solution reaction HF + Sn(OH)₃(OGa(OH)₂(H₂O)) → GaF(OH)₂(H₂O) + Sn(OH)₄ (solvent: water), 1 M undissociated species in pure water, implicit solvent only by ωB97M-V/C-PCM//B3LYP-D4 (remark: checked against only a few measurements) => ΔrG(25 °C) -36.1 kJ/mol
conversion of HF and GeH₂(SiH₃)₂ to GeH₂F(SiH₃) and SiH₄ in an aqueous medium, 1 M undissociated species in pure water, implicit solvent only by ωB97M-V/C-PCM//B3LYP-D4 (remark: checked against only a few measurements) => ΔrG(25 °C) -32.1 kJ/mol
conversion of H₂O and Si(GeH₃)₃(OSiH₃) to Si(OH)(GeH₃)₂(OSiH₃) and GeH₄ in an aqueous medium, 1 M undissociated species in pure water, implicit solvent only by ωB97M-V/SMD//B3LYP-D4 (remark: checked against only a few measurements) => ΔrG(25 °C) -85.8 kJ/mol, ΔE_elec of reaction -67.5 kJ/mol
the aqueous reaction H2O2 + Al(OH)2(OAlF(OH)(H2O))(H2O) → AlF(OH)(OOH)(H2O) + Al(OH)3(H2O), undissociated molecules at 1 mol/L in pure water, no explicit solvent by ωB97M-V/SMD//B3LYP-D4 (remark: checked against only a few measurements) => ΔrG(25 °C) 52.3 kJ/mol, ΔE_elec of reaction 66.5 kJ/mol